Cr2H3Li4O16P4 in P1, #1 | r2SCAN+U | electron occupation of the 2p subshell per oxygen atom: 4.9 | barycentre of the filled part of the O 2p band referenced to the valence band edge E_v: -5.90 eV
BiSnTi6 in Amm2, #38 | DFT-r2SCAN | electron occupation of the 6s subshell per bismuth atom: 1.6 | mean energy of the filled bismuth 6s states measured from the Fermi level: -12.29 eV | electron occupation of the 6p subshell per bismuth atom: 3.8 | mean energy of the filled bismuth 6p states measured from the Fermi level: -4.06 eV
BaF5Gd in C2/c, #15 | DFT-r2SCAN | electron occupation of the 2p subshell per fluorine atom: 5.7 | barycentre of the filled part of the F 2p band referenced to the valence band edge E_v: -1.43 eV
C5H7N3O3 in P2_1/c, #14 | r2SCAN+rVV10 | electron occupation of the 2p subshell per carbon atom: 2.8 | barycentre of the filled part of the C 2p band referenced to the valence band edge E_v: -5.16 eV | electron occupation of the 1s subshell per hydrogen atom: 0.6 | barycentre of the filled part of the H 1s band referenced to the valence band edge E_v: -6.75 eV | electron occupation of the 2p subshell per oxygen atom: 4.5 | barycentre of the filled part of the O 2p band referenced to the valence band edge E_v: -3.20 eV